- BaSrCdAs$_{2}$ [Cmc2$_{1}$, #36], (100) face, 9.0 Å thick layer: HSEsol computed band gap E$_{g}$ 1.06 eV
- Cs2SnHg2Te4 [C2/m], (100) surface, 8.1 Å film: DFT-HSE06 computed band gap E$_{g}$ 1.71 eV
- ZrVAg [P4/nmm, #129], (100) face, 10.7 Å thick layer: DFT-HSE06 computed band gap E$_{g}$ 0.00 eV
- La8Te11S [C2]: DFT-r2SCAN computed band gap E$_{g}$ 1.48 eV
- Mg$_{3}$IrCu [Cmcm, #63], (010) face, 16.4 Å thick layer: DFT-HSE06 computed band gap E$_{g}$ 0.00 eV
- Ta$_{8}$AgAu$_{3}$ [P1, #1]: HSE12s computed band gap E$_{g}$ 0.00 eV
- Cu$_{4}$ZnCdGe$_{2}$Te$_{8}$ [C2, #5]: SCAN0 computed band gap E$_{g}$ 1.12 eV
- PbSnTe$_{2}$, thin (11-20)-oriented layer, film thickness ~9 Å, {110}-oriented with respect to the parent cubic axes, S in place of the outermost Te: HISS computed band gap E$_{g}$ 1.28 eV
- Ti$_{2}$ZnN MAX phase, (10-10) face, 12.9 Å thick layer: DFT-PBEsol computed band gap E$_{g}$ 0.00 eV
- Ti$_{2}$Rh [I4/mmm, #139], (110) face, 4.3 Å thick layer: DFT-HSE06 computed band gap E$_{g}$ 0.00 eV [lab value: bulk Ti2Rh (phase not stated): band gap 0 eV (a metal, no gap)]
- BiAs3Se6 [P21/m]: DFT-HSE06 computed band gap E$_{g}$ 1.02 eV
- CaMgGa$_{3}$ [I-4m2, #119]: DFT-HSE06 computed band gap E$_{g}$ 0.00 eV